| crystal | case | method | remark | (+5/+3) charge transition level above the a-In₃GaZn₂O₈ VBM [eV] |
|---|---|---|---|---|
| C substituting for O, with H added, near the a-Al₂O₃/a-In₃GaZn₂O₈ interface | in the amorphous Al₂O₃, 0.3 Å away from interface 1 | HISS | one site in one model; one charge is only metastable; the glass itself may hold the carrier; the passivant doesn't stay bonded at the defect; includes a wider rearrangement of the stack; an unsure charge correction; its depth differs with its charge; the same calculation in HSE06 missed its lab check | 3.48 |